Computed values

- O2Th in Fm-3m: the Bethe-Salpeter equation for an X-ray absorption spectrum (on r2SCAN's bands) X-ray absorption cross section at the first maximum of the oxygen K edge from the Bethe–Salpeter equation 1.57 Mb